Calculated properties

ThCo [R-3m]
functional: r²SCAN
ΔEf: -0.02 eV per atom

RhSn [P213]
functional: r²SCAN
ΔEf: -0.46 eV per atom

DyPt2In [P63/mmc]
functional: PBE
ΔEf: -0.96 eV per atom

HgRh2SnSe4 [P2/m]
functional: r²SCAN
ΔEf: -0.30 eV per atom

Li5Zn4Pb [I41/a]
functional: r²SCAN
ΔEf: -0.25 eV per atom

SmZn5 [P6/mmm]
functional: r²SCAN+rVV10
ΔEf: -0.36 eV per atom

Ca2SiB2O7 [P21/c]
functional: r²SCAN
ΔEf: -3.05 eV per atom

YPb [Cmcm]
functional: r²SCAN
ΔEf: -0.68 eV per atom

RbKAuSb [Pmmn]
functional: r²SCAN+rVV10
ΔEf: -0.57 eV per atom

RbTaF6 [R-3m]
functional: PBE
ΔEf: -3.28 eV per atom

RbSr2Ta3O10 [P4/mmm]
functional: r²SCAN
ΔEf: -3.18 eV per atom

ScMoI2Br4 [Pmma]
functional: r²SCAN+U+rVV10
ΔEf: -1.24 eV per atom

Mn2CoNiGe2 [Pmc21]
functional: r²SCAN
ΔEf: -0.26 eV per atom

KNd2CuSe4 [Cmcm]
functional: PBE
ΔEf: -1.51 eV per atom

LuTiSi [P4/nmm]
functional: r²SCAN
ΔEf: -0.73 eV per atom

NbReNi2B2 [Pmn21]
functional: PBE
ΔEf: -0.44 eV per atom

Cs2MgVF6 [Fm-3m]
functional: r²SCAN+U
ΔEf: -3.26 eV per atom

CaGaSn [P63/mmc]
functional: r²SCAN
ΔEf: -0.59 eV per atom

LaAlH6 [R-3m]
functional: r²SCAN+rVV10
ΔEf: -0.44 eV per atom

Ba2AuBi [Fm-3m]
functional: PBE
ΔEf: -0.90 eV per atom

La2NiFeO6 [C2/m]
functional: r²SCAN+U
ΔEf: -2.65 eV per atom

SrSiF6 (strontium hexafluorosilicate) [Fm-3m]
functional: r²SCAN0
ΔEf: -3.88 eV per atom

V2H (divanadium hydride) [P4/nmm]
functional: PBE
ΔEf: -0.14 eV per atom

CoFeCl4 [Imma]
functional: r²SCAN+rVV10
ΔEf: -1.11 eV per atom